Computed values

DD-RSH-CAM run on 1T-HfS2 in P-3m1, Pt on Hf's site (remark: spin-orbit coupling matters here, and is left out; less sure for a partly filled d or f shell) finished: (0/-) defect level above the top of the valence band = 1.78 eV, (0/-) defect level below the bottom of the conduction band = 0.29 eV
r2SCAN ΔSCF on HSE06 geometries run on all-amorphous Al2O3-on-InGaZnO4 stack, O atom (bonded to 3 Al at 1.81 to 1.98 Å; 4.8 Å from the defect's centre; 1.0 Å into the amorphous Al2O3 from the interface) at an O vacancy (charge 0; 2.0 Å into the amorphous Al2O3 from the interface) in a stack (remark: atoms' shifts narrowly missed their lab check; one small model of the interface; includes a wider rearrangement of the stack) finished: O 1s BE shift (reference: mean peak position inside the amorphous Al2O3, defect absent) = 0.58 eV